Computed values

formula; space group; functional; ratio of the largest to the intermediate principal plasma frequency
PdTa2S6; C2/m; r2SCAN+rVV10; 2.9